otherwise H-covered Ge(001)-2×1, with its top layer of Si, band of the Si-H stretch of SiH bonded to two Ge (one mode per cell) at the reacting site after the step Cl* + H* → HCl(g) (with both atoms from the first of two neighbouring top atoms that aren't dimerised (SiH-Cl and SiH-H); each site atom also has an outer H), 2.6 nm² cell
functional: r²SCAN+rVV10
remark: not checked against measurements; the product may have lower forms
integrated IR absorption intensity per cell, polarised along the surface normal: 17 km/mol

amorphous In-Ga oxide (In:Ga = 3:1), O atom (bonded to 2 In and 1 Ga; 3.10 Å from the defect) at an O vacancy holding one H (charge +1; as H on metal; the missing O was bonded to 3 In; nearest metals In at 2.2 Å, In at 2.5 Å, In at 2.6 Å, In at 2.8 Å and Ga at 3.0 Å)
functional: HSE06 on r²SCAN geometries
remark: such values missed their lab check; a learned potential made the glass
oxygen-17 quadrupolar coupling C_Q: 6.38 MHz

DB_Si (back-bonded to 1 Ge + 1 O + 1 Si) in the near-interface region of SiO$_2$/Si$_{0.5}$Ge$_{0.5}$(001) with Si$_{0.5}$Ge$_{0.5}$ strained in plane to Si, 0.7 Å into the Si0.5Ge0.5 from interface 2, total charge 0, reaction: Si• + HF → Si-F + H
functional: DFT (r2SCAN)
remark: one path at one site in one model; the released atom ends up bonded, not free; an end point may not be fully relaxed; the climb out of an intermediate well exceeds this barrier; more than one step, with one saddle converged; the path dips below its start; not checked against measurements
E$_{TS}$ − E$_{IS}$: 0.19 eV

beta-Si$_3$N$_4$, magnesium-titanium pair ($\mathrm{Mg_{Si}}$–$\mathrm{Ti_{Si}}$), charge -1, spin 1/2, about C1 symmetry, nucleus: Si with 4 N at 1.72 to 1.74 Å, 1.74 Å from the atom with the most spin, the higher in isotropic coupling's size of 2 such
functional: r²SCAN on HSE06 geometries
remark: the isotropic part lacks core polarization
²⁹Si isotropic hyperfine coupling constant: 27.9 MHz
²⁹Si anisotropic HFCC A$_{aniso}$ (A∥ = A$_{iso}$ + 2A_aniso): 0.22 MHz

hexagonal NbSi$_2$ [#180], unsupported 0.79-nm-thick nanosheet with (10$\bar{1}$0) faces, made, 11 atomic layers, both faces Si-terminated and cut 0.66 Å above the next Si layer, 300 K, current along [1-210], by projection on atomic spheres
functional: DFT (r2SCAN)
relative contribution of atomic layer 1 from the top (silicon) to the ballistic conductance: 9.2 %
relative contribution of atomic layer 2 from the top (silicon) to the ballistic conductance: 2.5 %
relative contribution of atomic layer 3 from the top (niobium) to the ballistic conductance: 23.1 %
relative contribution of atomic layer 4 from the top (silicon) to the ballistic conductance: 2.4 %
relative contribution of atomic layer 5 from the top (silicon) to the ballistic conductance: 1.9 %
relative contribution of atomic layer 6 from the top (niobium) to the ballistic conductance: 15.9 %

zincblende Si$_{0.5}$Ge$_{0.5}$, iron on the silicon site ($\mathrm{Fe_{Si}}$), an ordered alloy, charge 0, spin 2, about C3v symmetry, nucleus: Si with 4 Ge at 2.40 to 2.42 Å, 3.92 Å from the atom with the most spin, mean of 3 alike
functional: DD-PBE0 on HSE06 geometries
remark: the isotropic part lacks core polarization
²⁹Si isotropic hyperfine coupling constant: -4.66 MHz
²⁹Si anisotropic HFCC A$_{aniso}$ (A∥ = A$_{iso}$ + 2A_aniso): -0.75 MHz

wurtzite GaN [P63mc], Fe on Ga's site next to In on Ga's site, charge +1, spin 2, about Cs symmetry, nucleus: Ga with 4 N at 1.93 to 1.96 Å, 3.22 Å from the atom with the most spin, mean of 2 alike
functional: r²SCAN on HSE06 geometries
nuclear quadrupole coupling constant (NQCC) of gallium-69: 8.77 MHz
spin density integrated over the atom's Voronoi cell: 0.013 electrons

reaction CoCp2* → Co(cyclo[CCHCHCHCH])(Cp)* + H* on Co/Si-terminated CoSi(100) precovered with 10.2 H per nm², 1.56 nm² cell
functional: rev-vdW-DF2
remark: this method missed its lab check on clean surfaces' barriers; it binds differently on the clean surface
difference in gas-referenced transition-state energy between the covered and clean surfaces (covered − clean): 0.43 eV

gas-phase fragmentation of precursor ion Cr(C$_2$H$_4$)(CO)$_4$⁺ to product ion Cr(CO)$_4$⁺ and neutral C$_2$H$_4$
functional: ωB97M-V//ωB97X-D3(BJ)
remark: not checked against measurements; far from the other functionals; the double hybrid and the other functionals disagree; a ground state's spin is unsure
ΔE$_{diss}$(0 K): 0.62 eV

Si, selenium-tellurium pair ($\mathrm{Se_{Si}}$–$\mathrm{Te_{Si}}$), in its lowest form at each charge
functional: DFT (r2SCAN)
algebraically smallest eigenvalue of P$_{ij}$, the elastic dipole tensor, in the +1 charge state with E$_F$ at the valence-band edge (positive if the crystal expands): 8.4 eV
middle eigenvalue of the elastic dipole tensor, charge state +1, E$_F$ at the valence band maximum (positive for lattice expansion): 8.4 eV
largest principal elastic dipole component, q = +1, Fermi level referenced to and set at the VBM (positive sign for lattice dilation): 15.6 eV

a-In–Ga–Zn–O with cation ratio In:Ga:Zn = 10:1:1, O atom (bonded to 2 Ga and 1 Zn; 2.69 Å from the defect) at interstitial H (charge +1; as a hydroxyl; nearest metals Zn at 2.5 Å, In at 2.7 Å, In at 2.8 Å, In at 2.8 Å and In at 3.4 Å)
functional: DFT (r2SCAN)
remark: not checked against measurements; a learned potential made the glass; without the cell's charged background, about 0.2 eV higher per unit of positive charge; with the core hole its sign may differ
initial-state O 1s core-level shift (CLS) from the mean O binding energy in the defect-free film: 0.20 eV
initial-state O 1s core-level binding energy shift relative to the same atom in the defect-free structure: -0.09 eV

indium gallium oxide (amorphous, 1 In per 5 Ga), O atom (bonded to 3 Ga; 3.81 Å from the defect) at an O vacancy (charge +2; the missing O was bonded to 2 In and 2 Ga; nearest metals Ga at 1.7 Å, Ga at 2.2 Å, In at 2.5 Å, In at 2.9 Å and Ga at 3.1 Å)
functional: HSE06 on r²SCAN geometries
remark: such values missed their lab check; a learned potential made the glass; includes a lasting rearrangement of the glass
oxygen-17 quadrupolar coupling C_Q: 5.14 MHz

GaAs, arsenic-hydrogen pair ($\mathrm{As_{Ga}}$–$\mathrm{H_{i}}$), net spin 0 μB at charge +1 and 1 μB at charge 0, in a metastable form at charge +1
functional: DD-r²SCAN
remark: one charge is never the lowest (negative U); from an extrapolated curve; such barriers missed their lab check, and real ones can be far lower
classical barrier for electron capture at charge state +1 (configuration-coordinate diagram): 0.73 eV

gallium zinc oxide (amorphous, 1 Ga per 2 Zn), O atom (bonded to 2 Ga and 1 Zn; 3.46 Å from the defect) at interstitial H (charge -1; as a hydroxyl; nearest metals Zn at 2.5 Å, Ga at 2.5 Å, Zn at 2.6 Å, Ga at 2.7 Å and Zn at 2.8 Å)
functional: DFT (r2SCAN)
remark: such values missed their lab check; a learned potential made the glass; it may ionize in a larger cell; metals trap two of the electrons, and in HSE06 such forms are almost never as stable as charge +1
oxygen-17 quadrupolar coupling C_Q: 5.69 MHz
quadrupole asymmetry parameter η: 0.39

ZrCl$_4$ + CH$_3$SH → Zr(CH$_3$S)Cl$_3$ + HCl (gas-phase protonolysis)
functional: ωB97M-V//ωB97X-D3(BJ)
remark: this method missed its lab check on activation energies; the saddle lies below the separated products
Δ‡H at 298 K (singlet PES, referenced to separated reactants): 61.0 kJ mol⁻¹

transition state in the aqueous cleavage of the Si-N bond of Si(CH3)3-NHSiH3 (a cluster model of SiCN) by H3PO4 with H3O⁺, 3 further explicit waters, etchant at 1 mol/L, its parts already together, direct path with no adduct; at this point: Si-O forms, Si-N breaks and H transfer
functional: ωB97M-V/SMD//B3LYP-D4
Wiberg bond order between the central Si and the leaving N: 0.17
intrinsic atomic orbital (IAO) charge on the Si center: 1.50 e
IAO partial charge of the leaving nitrogen atom: -0.98 e
Wiberg bond index of the forming Si–O bond: 0.48